DFT results

When Ag<sub>5</sub>BiS<sub>5</sub> [C2/m, monoclinic] is calculated with r²SCAN, the resistivity × MFP, worst axis is 45.8 ×10⁻¹⁶ Ω m². When Pd5In [Cmmm] is calculated with r²SCAN, the interband imaginary permittivity ε″ at 0.5 eV is 76, the interband imaginary permittivity ε″ at 0.75 eV is 52, the interband imaginary permittivity ε″ at 1 eV is 44, the interband imaginary permittivity ε″ at 1.25 eV is 35, the interband imaginary permittivity ε″ at 1.5 eV is 26 and the interband imaginary permittivity ε″ at 2 eV is 17.